According to r2SCAN+rVV10, the reaction Si2H6(g) → SiH3* + SiH3* (dissociative adsorption; the two halves go to neighbouring atoms of two dimers in one row) at whichever two nearby dimer atoms give the lowest path (bare Ge and bare Ge) on clean Ge-terminated Si(001)-(2×1) (surface supercell of 2.36 nm²) has a TS bond distance Si-Ge, shorter of the two bonds formed in the reaction of 2.52 angstrom, a distance between Si and Ge at the transition state, the longer of two bonds the reaction forms of 2.72 angstrom, a d(Si–Si) at the TS (bond cleaved) of 2.46 angstrom and a lower bound on the magnitude of the imaginary frequency at the transition state of 119 cm^-1.
At the r2SCAN+rVV10 level, the reaction SiH2Cl2(g) + H* → SiHCl2* + H2(g) (exchange with a surface group; the two bonds swap partners) at a surface Ge atom on Ge(111)-H surface (surface supercell of 1.25 nm²) shows a transition-state interatomic distance of the Si–Ge bond made in the reaction of 2.81 angstrom, a d(H–H) at the TS (bond formed) of 1.19 angstrom, a d(Si–H) at the TS (bond cleaved) of 1.64 angstrom, a d(Ge–H) at the TS (bond cleaved) of 1.84 angstrom and a lower bound on the magnitude of the imaginary frequency at the transition state of 1057 cm^-1.